We ran optB86b-vdW on Hf2Ru (P4/mmm) (on the lattice of Ta2Ru) and found that its mean density of states in a window of roughly ±0.2 eV centred on E_F is 0.734 states/eV per atom. When ZrRuAuZn (I-4m2) is calculated with HSE06, the mean density of states in a window of roughly ±0.2 eV centred on E_F is 0.298 states/eV per atom and the average electron speed at the Fermi level is 7.526 10⁵ m/s. We ran PBEsol on In4O5Te (C2/m) and found that its mean density of states in a window of roughly ±0.2 eV centred on E_F is 0.084 states/eV per atom. We ran r²SCAN on SrMgAl4 (P6/mmm) and found that its mean density of states in a window of roughly ±0.2 eV centred on E_F is 0.476 states/eV per atom, its directionally averaged bare plasma frequency is 6.399 eV, its ħω_p,ab is 7.181 eV, its intraband plasma energy for polarisation parallel to the c axis is 4.438 eV, its ⟨ρλ⟩ (orientational average) is 11.11 10⁻¹⁶ Ω m² and its ρλ perpendicular to the c-axis is 9.165 10⁻¹⁶ Ω m². When Ta5Rh (P4/mmm) is calculated with SCAN+rVV10, the mean density of states in a window of roughly ±0.2 eV centred on E_F is 0.756 states/eV per atom. We ran r²SCAN on ZrAuAl (P63mc) (on the lattice of ZrAuGa) and found that its mean density of states in a window of roughly ±0.2 eV centred on E_F is 0.266 states/eV per atom, its directionally averaged bare plasma frequency is 1.985 eV, its ħω_p,ab is 2.171 eV, its intraband plasma energy for polarisation parallel to the c axis is 1.549 eV, its ⟨ρλ⟩ (orientational average) is 42.99 10⁻¹⁶ Ω m² and its ρλ perpendicular to the c-axis is 40.75 10⁻¹⁶ Ω m². When Sc3Zr (P4/mmm) is calculated with r2SCAN-L, the mean density of states in a window of roughly ±0.2 eV centred on E_F is 1.580 states/eV per atom and the average electron speed at the Fermi level is 2.176 10⁵ m/s. When Ta2TiNi (P4mm) is calculated with mBEEF, the mean density of states in a window of roughly ±0.2 eV centred on E_F is 0.865 states/eV per atom and the average electron speed at the Fermi level is 2.119 10⁵ m/s. When HfZr2MoN4 (Pmmm) is calculated with PBEsol, the mean density of states in a window of roughly ±0.2 eV centred on E_F is 0.384 states/eV per atom. We ran PBEsol on Sn3SiGe4 (Cm) (at 1.5 GPa) and found that its mean density of states in a window of roughly ±0.2 eV centred on E_F is 0.118 states/eV per atom. When Ti4AuZn (P4/mmm) (on the lattice of Ti4NiZn) is calculated with LDA, the mean density of states in a window of roughly ±0.2 eV centred on E_F is 0.682 states/eV per atom. When TiPtZn (P4/nmm) is calculated with r²SCAN, the mean density of states in a window of roughly ±0.2 eV centred on E_F is 0.536 states/eV per atom, the directionally averaged bare plasma frequency is 3.321 eV, the ħω_p,ab is 3.184 eV, the intraband plasma energy for polarisation parallel to the c axis is 3.578 eV, the ⟨ρλ⟩ (orientational average) is 17.10 10⁻¹⁶ Ω m² and the ρλ perpendicular to the c-axis is 18.71 10⁻¹⁶ Ω m². When La2Ni2Ga (Immm) is calculated with PBEsol, the mean density of states in a window of roughly ±0.2 eV centred on E_F is 0.751 states/eV per atom, the isotropic shear modulus μ (Hill approximation) is 26.57 GPa, the Young's modulus E in the Hill approximation is 72.18 GPa, the VRH Poisson's ratio is 0.358, the polycrystalline P-wave velocity is 3.917 km s⁻¹ and the S-wave velocity of the polycrystalline material is 1.841 km s⁻¹. When ScAg2Zn3 (P6/mmm) is calculated with vdW-DF-C09, the mean density of states in a window of roughly ±0.2 eV centred on E_F is 0.463 states/eV per atom. When SnSi3 (P-6m2) is calculated with optPBE-vdW, the mean density of states in a window of roughly ±0.2 eV centred on E_F is 0.114 states/eV per atom. We ran HSE06 on B19 WIr and found that its mean density of states in a window of roughly ±0.2 eV centred on E_F is 0.490 states/eV per atom and its average electron speed at the Fermi level is 6.427 10⁵ m/s.